DFT results

Calculations on rhombohedral ScInO₃ in R32 with GGA-PBE yield a theoretical Eg^dir of 3.190 eV.

With GGA-PBE, we obtain for rhombohedral LiAgSbNbO₆ in R3 a theoretical Eg^dir of 1.600 eV.

With HSE, we obtain for trigonal In₅GaN₆ in P3m1 a theoretical Eg^dir of 0.861 eV.

With GGA-PBEsol, we obtain for tetragonal Sr₂AlTaO₆ in P4/mmm ((110) in-plane biaxial strain of +1.5%) a theoretical Eg^dir of 1.575 eV.

Calculations on tetragonal CuIn₂PS₂ in I-4m2 (at a pressure of 3 GPa) with HSE yield a theoretical Eg^dir of 1.139 eV.

With HSE, we obtain for orthorhombic W₂MoSi₆ in C222 (under uniaxial strain of +1.5% in the [100] direction) a theoretical Eg^dir of 1.003 eV.

Calculations on rhombohedral AgScF₄ in R-3m with LDA (VWN) yield a theoretical Eg^dir of 2.312 eV.

With HSE, we obtain for cubic Cs₂ScInBr₆ in Fm-3m a theoretical Eg^dir of 3.394 eV.